DFT results

| formula | space group | system | theory | remark | result |
|---|---|---|---|---|---|
| vacant Al site on the (001) surface of tetragonal D0_22 Al3Nb with Al termination | - | most stable termination, unreconstructed | RPBE + transition-state theory with r2SCAN vibrations | the same calculation in r2SCAN missed its lab check on pure metals' adatoms; this ideal face wouldn't be stable in equilibrium | log10 of the surface-defect hopping diffusivity in cm²/s at 300 °C -5.8 |
| Si surface vacancy on MnP-structured RhSi(010) with mixed Rh–Si termination | - | ideal bulk-truncated surface | RPBE + transition-state theory with r2SCAN vibrations | the same calculation in r2SCAN missed its lab check on pure metals' adatoms; a lower path may exist | log10 D_defect (cm²/s) at 300 °C, ∥ [100] -12.2; base-10 logarithm of the surface mass-transport coefficient δD in cm³ s⁻¹ in the [100] direction at 100 °C, stoichiometric material -34.6; base-10 logarithm of the surface mass-transport coefficient δD in cm³ s⁻¹ in the [100] direction at 300 °C, stoichiometric material -25.6; base-10 logarithm of the surface mass-transport coefficient δD in cm³ s⁻¹ in the [100] direction at 400 °C, stoichiometric material -23.1 |
| orthorhombic HfSi | Pnma, No. 62 | V_HfV_Si | RPBE + transition-state theory with r2SCAN vibrations | the same calculation in r2SCAN missed its lab check on diffusion in compounds; a lower path may exist | lg D of the migrating defect in the [001] direction (c axis), D in cm² s⁻¹, 300 °C -19.5 |
| orthorhombic IrSi | Pnma, No. 62 | vacancy on the Si sublattice (VSi) | r2SCAN + transition-state theory with r2SCAN vibrations | this method missed its lab check on diffusion in compounds; the perfect crystal would probably distort at 0 K; a lower path may exist; the crystal distorts easily, so it may depend on the cell; an unusually small prefactor, for which the harmonic approximation is untested | lg D of the migrating defect in the [001] direction (c axis), D in cm² s⁻¹, 300 °C -16.5 |
| tetragonal Ta2Si | I4/mcm, No. 140 | vacancy on the Ta sublattice (VTa) | PBEsol + transition-state theory with r2SCAN vibrations | the same calculation in r2SCAN missed its lab check on diffusion in compounds | log10 of the defect diffusivity in the basal plane in cm²/s at 300 °C -28.0 |
| Mo5Si3 | I4/mcm | Si vacancy | RPBE + transition-state theory with r2SCAN vibrations | the same calculation in r2SCAN missed its lab check on diffusion in compounds; a lower path may exist | log10 of the defect diffusivity in the basal plane in cm²/s at 300 °C -46.0 |
| adatom of silicon on the Si-terminated (021) facet of HfSi2 (C49) | - | ideal bulk-truncated surface | r2SCAN + transition-state theory with r2SCAN vibrations | this method missed its lab check on pure metals' adatoms; a lower path may exist; another, rearranged cut of this plane is lower; this ideal face wouldn't be stable in equilibrium | log₁₀(D⊥ / cm² s⁻¹) of the defect at 300 °C, perpendicular to [100] -13.1 |
| surface Si vacancy on Si-terminated TiSi2(111) (C54 structure) | - | ideal cut, with a the shortest axis and c the longest | r2SCAN + transition-state theory with r2SCAN vibrations | this method missed its lab check on pure metals' adatoms; another, rearranged cut of this plane is lower; the path runs obliquely to this direction | log10 D_defect (cm²/s) at 300 °C, ∥ [-110] -14.3; base-10 logarithm of the surface mass-transport coefficient δD in cm³ s⁻¹ in the [-110] direction at 100 °C, stoichiometric material -36.3; base-10 logarithm of the surface mass-transport coefficient δD in cm³ s⁻¹ in the [-110] direction at 300 °C, stoichiometric material -27.6; base-10 logarithm of the surface mass-transport coefficient δD in cm³ s⁻¹ in the [-110] direction at 400 °C, stoichiometric material -25.2 |
| trigonal Cu2Al3 | P-3m1, No. 164 | native Cu interstitial (Cu_i) | RPBE + transition-state theory with r2SCAN vibrations | the same calculation in r2SCAN missed its lab check on diffusion in compounds; a lower path may exist | lg D of the migrating defect in the [001] direction (c axis), D in cm² s⁻¹, 300 °C -12.0 |
| Si_ad on Si-terminated NiSi(011) (MnP type) | - | most stable termination, unreconstructed | r2SCAN + transition-state theory with r2SCAN vibrations | this method missed its lab check on pure metals' adatoms | log₁₀(D⊥ / cm² s⁻¹) of the defect at 300 °C, perpendicular to [100] -5.2; log10 surface mass diffusivity δD [cm³/s], stoichiometric crystal, across [100], 100 °C -15.4; log10 surface mass diffusivity δD [cm³/s], stoichiometric crystal, across [100], 300 °C -13.4; log10 surface mass diffusivity δD [cm³/s], stoichiometric crystal, across [100], 400 °C -12.9 |
| self-adatom on the (331) surface of face-centered cubic iridium | - | ideal bulk-truncated surface | PBEsol + transition-state theory with r2SCAN vibrations | the same calculation in r2SCAN missed its lab check | log10 D_defect (cm²/s) at 300 °C, ∥ [-110] -13.4; log10 of the mass-transfer surface diffusivity δs·Ds in cm^3/s along [-110] at 100 °C -37.6; log10 of the mass-transfer surface diffusivity δs·Ds in cm^3/s along [-110] at 300 °C -28.1; log10 of the mass-transfer surface diffusivity δs·Ds in cm^3/s along [-110] at 400 °C -25.4 |
| tetragonal Pt2Si | I4/mmm, No. 139 | vacancy on the Si sublattice (VSi) | RPBE + transition-state theory with r2SCAN vibrations | the same calculation in r2SCAN missed its lab check on diffusion in compounds; a lower path may exist | lg D of the migrating defect in the [001] direction (c axis), D in cm² s⁻¹, 300 °C -29.6 |